Simulation summary

r²SCAN+U+rVV10 predicts that LiNi2ScO4 (Cmmm, No. 65) has a calculated energy gap of 3.52 eV.